First-principles data

1. ZnSiO3 (zinc metasilicate) (C2/m, #12): GW (G0W0@PBE) computed band gap 5.13 eV
2. Ga2TeSe (R3m), -1.5% biaxial strain in the (0001) plane: DFT-LDA energy relative to the unstrained cell 3.823 meV/atom, mean in-plane stress, positive in tension -1.591 GPa
3. HfPt2Se6 (P-3m1, #164): DFT-LDA (remark: doubtful: it includes the strain energy of another functional's geometry) formation energy -0.66 eV/atom
4. CNi2V3W (Fd-3m, #227): DFT (PBE) lattice constant a 11.06 Å
5. ordered SnReS3.5Se0.5 (P3m1, #156): optB88-vdW (remark: doubtful: it includes the strain energy of another functional's geometry) formation energy -0.26 eV/atom
6. InSn (P6_3/mmc, #194): PBE+D3(BJ) elastic Debye temperature 120.1 K
7. K2ClBr (P4/mmm), at 1.5 GPa: DFT (PBE) (remark: without LO-TO splitting) highest zone-center phonon 156 cm-1
8. PbSbAsO6 (P-31c), -2.4% biaxial strain in the (0001) plane: r2SCAN+rVV10 (remark: doubtful: it includes the strain energy of another functional's geometry) energy relative to the unstrained cell 8.216 meV/atom